Simulation summary

Compound; Space group; System; Functional; Proportion of states on the magnetic ions at the poorer edge of the DMFT band gap, defined as 0 if the gap is absent or set by a broad band [%]
ScVN₂; R3̄m; double counting: following, bands: r2scan, kelvin: 600; r2SCAN+DMFT at 600 K; 0.00